Simulation summary

otherwise hydrogen-saturated 2×1 silicon (001) surface, band of the antisymmetric Ge-H stretch of GeH3 bonded to Ge (4 modes per cell) at the reacting site after the step Ge2H6(g) → GeH3* + GeH3* (at neighbouring atoms of two dimers in one row (bare Ge and bare Ge)), slab model with a cell area of 2.4 nm²; PBEsol (remark: not checked against measurements; the product may have lower forms; rough, from few k-points); integrated IR absorption intensity per cell, summed over both in-plane polarisations: 570 km/mol
amorphous SiO2 with a surface OH density of 4.1 nm⁻², band of the bend of OH bonded to Si (mixed with the Si-O stretch of OH bonded to Si; motion of the slab's own bonds; the higher in wavenumber of 2 such; 2 modes per cell) at the reacting site before the step O-H* + O-SiCl3* → (O)2SiCl2* + HCl (earlier: SiCl4 binds at O-H and loses Cl as HCl), slab model with a cell area of 1.5 nm²; r²SCAN+rVV10 (remark: not checked against measurements; one small patch, and a learned potential made the glass); IR band intensity per simulation cell (electric field along the surface normal): 13 km/mol